When MnRh₃₆Sn₂₃ (space group R3) is calculated with r2SCAN, the computed energy band gap is 0.00 eV.
When Li2BeCl4 (space group Pnma) is calculated with DD-r2SCANH, the computed energy band gap is 9.84 eV.
We ran HSE06 on MgSnP2 (space group I-42d) and found that its computed energy band gap is 2.15 eV.
When C₅Y₄ (space group Pbam) is calculated with PBEsol, the computed energy band gap is 0.00 eV.